Calculated properties

Compound & Symmetry & Case & Method & Remark & Result \\
\hline
polar orthorhombic HfO$_2$ (space group 29) with cation-site Al at 6.25% and compensating O vacancies on 1.56% of the O sublattice & - & Hf$_{30}$Al$_2$O$_{63}$ SQS (one configuration), (001) film, in-plane strain -2% biaxial, single domain, long axis labelled 1, polarization axis labelled 3 with its sense taken from the fluorite parent & r2SCAN+rVV10 & not checked against measurements & piezoelectric constant e33 -0.50 C/m²; piezoelectric constant e31 -0.49 C/m²; piezoelectric constant e32 -1.42 C/m²; piezoelectric constant e15 0.04 C/m²; piezoelectric constant e24 1.00 C/m² \\
zinc-blende AlAs & F-43m & interstitial Pd & r2SCAN with HSE06 band edges & a lower state may be missing; a further charge may be stable & highest stable charge 1 e; lowest stable charge 0.00 e \\
amorphous oxide of In and Ga in the atomic ratio 1:1 & - & O atom (bonded to 1 In and 2 Ga; 3.54 Å from the defect) at an O vacancy (charge 0; the missing O was bonded to 1 In and 2 Ga; nearest metals Ga at 1.6 Å, In at 2.2 Å, Ga at 3.1 Å, Ga at 3.7 Å and In at 3.8 Å) & HSE06 on r2SCAN geometries & such values missed their lab check; a learned potential made the glass & quadrupole coupling C_Q of ¹⁷O 5.65 MHz \\
dissociation of CHCHCH* into C$_2$H$_2$* and CH* on the Ni/Si-terminated NiSi(111) surface precovered with 13.0 Si atoms per nm² & - & 1.16 nm² surface supercell & harmonic transition-state theory on r2SCAN+rVV10//rev-vdW-DF2 & the same calculation in rev-vdW-DF2 missed its lab check on clean surfaces' barriers & log10 of the forward rate constant in s⁻¹ (200 °C) -5.5; log10 of the forward rate constant in s⁻¹ (300 °C) -2.2; log10 of the forward rate constant in s⁻¹ (400 °C) 0.1; log10 of the backward rate constant in s⁻¹ (300 °C, per site at unit coverages) -1.2 \\
Ga–N bond cleavage in Ga(OH)$_2$(H$_2$O)-NHGa(OH)$_2$(H$_2$O) (a cluster model of GaN) by H$_3$PO$_4$ in aqueous solution & - & microsolvated by 3 extra waters, 1 mol/L etchant, metal binds the entering ligand first & r2SCAN-D4/SMD//B3LYP-D4 & this method missed its lab check; the metal has fewer neighbors than in many solids, so may react far more easily than its film; the metal may hold too few waters; ωB97M-V's barriers on metals are below measured ones; forms with a further bridge, which can be much lower, were left out & Gibbs energy barrier at 25 °C (largest rise from the reactants or any minimum reached first) 68.1 kJ/mol; log10 of the Eyring rate per bond in s⁻¹ (25 °C, 1 mol/L of etchant) 0.9 \\
fcc Ir Σ33(225)/[1-10] symmetric tilt boundary & - & - & RPBE & the same calculation in r2SCAN missed its lab check & grain boundary energy 1.167 J/m² \\
amorphous Si3N4 with 4.3 NH2 and 4.3 NH per nm² & - & reaction N-H* + Si(nPr)(OMe)3 → N-Si(nPr)(OMe)2* + MeOH (Si(nPr)(OMe)3 = trimethoxy(propyl)silane), 1.16 nm² cell & r2SCAN+rVV10 & not checked against measurements; its edge-sharing tetrahedra may be unusually reactive; one patch of a glass that a learned potential made; the slab has a lower form & reaction energy (from the separated reactants to the adsorbed products) -0.67 eV; reaction energy (from the separated reactants to the separated products) -0.14 eV; desorption energy of the gaseous product 0.53 eV \\
a-HfO$_2$ slab with 6.7 surface OH per nm² & - & reaction O-H* + Ru(EtCp)2 → O-Ru(EtCp)* + EtCpH (Ru(EtCp)2 = bis(ethylcyclopentadienyl)ruthenium) at a full inhibitor layer of butylphosphonic acid (bound by BuPO3H2 + OH* → PC4H10O3* + H2O; 3.3 per nm²), less one molecule per cell,, lateral cell area 1.19 nm², under 10 Pa of gas & transition-state theory on optB88-vdW//r2SCAN+rVV10 & not checked against measurements; an unconfirmed saddle; one patch of a glass that a learned potential made; with estimated vibrations & log10 of the net rate per site in s⁻¹, ignoring competing reactions (150 °C) -12.0; log10 of the net rate per site in s⁻¹, ignoring competing reactions (250 °C) -6.7; log10 of the net rate per site in s⁻¹, ignoring competing reactions (350 °C) -5.2 \\
NH-decorated oxygen vacancy close to the a-SiO$_2$/a-InGaZnO$_4$ interface in model 2 & - & a-SiO$_2$ side of interface 1, d = 1.7 Å & HSE06 & one site in one model; the passivant doesn't stay bonded at the defect; includes a wider rearrangement of the stack; this method missed its lab check & transition level above valence band of amorphous InGaZnO4 (+3/+2) 0.63 eV \\
clean W(110) surface & - & MoO2Cl2 adsorbed on a full inhibitor layer of 3-hexyne (bound by hexyne → C6H9* + ½ H2; 3.4 per nm²), less one molecule per cell,, lateral cell area 1.48 nm², under 10 Pa of gas & transition-state theory on optB88-vdW//r2SCAN+rVV10 & not checked against measurements; with estimated vibrations & log10 of the equilibrium fractional coverage by the intact molecule, ignoring reactions (400 °C) 0.0 \\
the reaction Ru(C6H6)(chd)* → Ru(chd)* + C6H6* on Ru(0001) precovered with 10.1 H per nm² & - & 1.59 nm² cell, chd: 1,3-cyclohexadiene & r2SCAN+rVV10//rev-vdW-DF2 & the same calculation in rev-vdW-DF2 missed its lab check on clean surfaces' barriers; the search may have missed a lower arrangement of the layer; the path may rise further; any barrier to entering the layer is left out; only an estimate, as no saddle converged & energy of the transition state relative to the gas-phase reactant -1.01 eV \\
amorphous indium gallium zinc oxide with an atomic ratio of In:Ga:Zn = 1:2:1 & - & Ga atom (bonded to 5 O at 1.83 to 1.99 Å), pristine structure from quench run 1 & LAK on r2SCAN geometries & such values missed their lab check; a learned potential made the glass & quadrupole coupling C_Q of ⁷¹Ga 8.2 MHz \\